Calculated properties

formula & symmetry & case & functional & remark & surface energy [J/m2] \\
\hline
monoclinic Nd2C2S(101) surface & C2/c & - & DFT (r2SCAN) & - & 0.8 \\
Ag2ZnSiSe4 & I-4 & (121) surface & DFT (r2SCAN) & - & 0.4 \\
alpha-Co2SiO4(100) surface & - & - & DFT (r2SCAN) & - & 0.9 \\
Fe-langasite Sr3Fe3SbSi2O14(21-31) surface & - & - & r²SCAN+U+rVV10 & may be polar & 1.4 \\
orthorhombic SrNiAl4(150) surface & Cmcm & NSP calculation & DFT (r2SCAN) & - & 1.1 \\
tetragonal YCuSb2(103) surface & P4/nmm & - & DFT-PBEsol & - & 0.9 \\
cubic Li2CuSb(111) surface & F-43m & - & r²SCAN+rVV10 & - & 0.7 \\
tetragonal Ti8N5(100) surface & P-4m2 & - & DFT (r2SCAN) & - & 1.8 \\